Computed values

reaction Ru(C6H6)(chd)* → Ru(chd)* + C6H6* on Al/Ru-terminated RuAl(110), chd: 1,3-cyclohexadiene | harmonic transition-state theory on RPBE//rev-vdW-DF2 (remark: the path may rise further; only an estimate, as no saddle converged) | log10 of the site-normalized backward rate constant in s⁻¹ at unit coverages, 300 °C: -16.0 | log10 of the reaction probability per gas-surface collision at 300 °C: -24.4
splitting of surface-bound Si2H6 into 2 surface-bound SiH3 fragments on molybdenum(110) with a pre-existing fluorine coverage of 7.1 atoms per nm², periodic surface cell of 1.12 square nanometres | harmonic transition-state theory on optB88-vdW//rev-vdW-DF2 (remark: the same calculation in rev-vdW-DF2 missed its lab check on clean surfaces' barriers; the layer rearranges into a higher form than its reference, and a lower one may exist; an adsorbed state may be short-lived; no saddle, and the path may rise further) | log10 of the site-normalized backward rate constant in s⁻¹ at unit coverages, 300 °C: 12.4
the reaction SiF* → F* + Si* on Si-terminated tetragonal WSi2(112) precovered with 4.8 Cl per nm², 1.24 nm² cell | harmonic transition-state theory on RPBE//rev-vdW-DF2 (remark: the surface itself rearranges; the layer rearranges into a higher form than its reference, and a lower one may exist) | log10 of the site-normalized backward rate constant in s⁻¹ at unit coverages, 300 °C: 2.6
reaction CH3* → CH2* + H* on Al-terminated Al3Ti(110) precovered with 8.6 CH3 per nm², periodic surface cell of 1.4 square nanometres | harmonic transition-state theory on optB88-vdW//rev-vdW-DF2 (remark: the same calculation in rev-vdW-DF2 missed its lab check on clean surfaces' barriers; the surface itself rearranges; the layer rearranges into a lower form than its reference; an adsorbed state may be short-lived; the layer has a lower arrangement that the search missed; the layer is metastable; only an estimate, as no saddle converged; may be too fast, as any rise to the separated fragments isn't counted) | log10 of the site-normalized backward rate constant in s⁻¹ at unit coverages, 300 °C: 3.2
the reaction SiH2I2* → SiH2I* + I* on Si-terminated PtSi(011) (axes b < a < c) precovered with 5.1 F per nm², 1.58 nm² cell | harmonic transition-state theory on rev-vdW-DF2 (remark: this method missed its lab check on clean surfaces' barriers; the barrier may be too high, as the path starts above the reactants' lowest state; the surface itself rearranges; the layer rearranges into a higher form than its reference, and a lower one may exist) | log10 of the site-normalized backward rate constant in s⁻¹ at unit coverages, 300 °C: 3.9 | log10 of the reactive sticking coefficient at 300 °C, neglecting site blocking by the layer: -9.8
reaction Ir(cod)(Cp)* + O* → Ir(cyclo[CCHCHCHCH])(cod)* + OH* on Ir(100), cod: 1,5-cyclooctadiene | harmonic transition-state theory on optB88-vdW//rev-vdW-DF2 (remark: the same calculation in rev-vdW-DF2 missed its lab check on barriers; an adsorbate's ring lies on the surface, and has nearly left its metal) | log10 of the site-normalized backward rate constant in s⁻¹ at unit coverages, 300 °C: -21.5
reaction Rh(CH2CHCHCH2)(Cp)* + O* → Rh(CH2CHCHCH2)* + cyclo[CH(O)CHCHCHCH]* on Rh(100) | harmonic transition-state theory on RPBE//rev-vdW-DF2 (remark: only an estimate, as no saddle converged) | log10 of the site-normalized backward rate constant in s⁻¹ at unit coverages, 300 °C: 2.1
*SiH3SiH2 decomposition to *SiH3 + *SiH2 over the Si-terminated (110) facet of Mo3Si already covered by 5.9 O adatoms per nm², periodic surface cell of 1.35 square nanometres | harmonic transition-state theory on rev-vdW-DF2 (remark: this method missed its lab check on clean surfaces' barriers; the layer rearranges into a higher form than its reference, and a lower one may exist) | log10 of the site-normalized backward rate constant in s⁻¹ at unit coverages, 300 °C: 6.6
reaction CH3CH2OH* → CH3CH2O* + H* on Ru(0001) precovered with 1.3 DMBD per nm², 1.59 nm² cell, dmbd: 2,3-dimethylbutadiene | harmonic transition-state theory on RPBE//rev-vdW-DF2 | log10 of the site-normalized backward rate constant in s⁻¹ at unit coverages, 300 °C: 2.7
surface reaction SiH2I2_ad → SiH2I_ad + I_ad on Si-terminated MoSi2(112) (tetragonal phase) in the presence of 14.5 coadsorbed F per nm², periodic surface cell of 1.24 square nanometres | harmonic transition-state theory on optB88-vdW//rev-vdW-DF2 (remark: the same calculation in rev-vdW-DF2 missed its lab check on clean surfaces' barriers; the surface itself rearranges; the layer rearranges into a higher form than its reference, and a lower one may exist; the layer has a lower arrangement that the search missed; may include a further rebuilding of the surface; only an estimate, as no saddle converged) | log10 of the site-normalized backward rate constant in s⁻¹ at unit coverages, 300 °C: -25.9